Simulation summary

Crystal, Symmetry, Functional, Remark, Formation enthalpy [eV atom⁻¹], experimental value
ZnCd5Se3Te3, Pm, SevenNet-0 (machine-learned potential), -, -0.5, -
GeRuSi, Pnma, DFT-PBEsol, -, -0.3, -
CdV2O4, Cmcm, DFT-r2SCAN, not the ground state; doubtful: it relaxed to a cell whose proportions differ from the given one's by over 8%, -2.2, -
intermetallic BaCd₂Al, Cmcm, DFT-r2SCAN, doubtful: it includes the strain energy of another functional's geometry, -0.2, -
CdHg2Zn2Te5, R3m, DFT-HSE06, -, -0.5, -
intermetallic Ag₂CuAl, P4/mmm, RPA@PBEsol, doubtful: it includes the strain energy of another functional's geometry, -0.1, -
In₅GaP₄Sb₂, Pmm2, PET-MAD-S 1.6 (machine-learned potential), -, -0.3, -
CaB2Se4, I4/m, DFT-PBEsol, -, -0.6, -
intermetallic Zn₆Sn, R-3m, DFT-HSE06, doubtful: it includes the strain energy of another functional's geometry, 0.1, -
intermetallic Ni₇Ga, I4/mmm, rMS-RPBEl, doubtful: it includes the strain energy of another functional's geometry, -0.1, -
In₃Se₃S, R-3m, DFT-PBEsol, -, -0.5, -
TiN2, Pnnm, MACE-MPA-0 (machine-learned potential), -, -0.8, -
magnesium indium vanadium chloride (MgInVCl₆), P312, MACE-MPA-0 (machine-learned potential), doubtful: it relaxed to a cell whose proportions differ from the given one's by over 8%, -1.5, -
lead tin zinc selenide (Pb₂SnZnSe₄), Pm, DFT-r2SCAN, -, -0.5, -
C₇H₅BrTe₂, P2₁, DFT-r2SCAN, doubtful: it includes the strain energy of another functional's geometry, 0.2, -
manganese(III) oxide (Mn₂O₃), Ia-3, LAK, doubtful: it includes the strain energy of another functional's geometry, -2.2, formation enthalpy = -959 kJ/mol (cubic)
intermetallic Mg₃Pd₄Sn₂, P-3m1, r²SCAN-L, -, -0.6, -
AlB₃N₂As₂, P-6m2, rev-vdW-DF2, -, 1.6, -
Rb₂AsSnH, P2₁/m, PET-MAD-S 1.6 (machine-learned potential), -, -0.4, -
tantalum disulfide (TaS₂), Pa-3, MS-PBEl, doubtful: it includes the strain energy of another functional's geometry, -0.5, TaS2 (phase not stated): formation enthalpy = -84.6 kcal/mol (298 K)
intermetallic SrCu, P6₃/mmc, DFT-r2SCAN, -, -0.1, -
intermetallic NbSn, P2₁3, DFT-r2SCAN, -, -0.1, -
intermetallic CoNi₆Ga, P4/mmm, DFT-HSE06, doubtful: it includes the strain energy of another functional's geometry, -0.2, -
intermetallic Ti₄CoGa₃, P4/mmm, DFT-HSE06, -, -0.4, -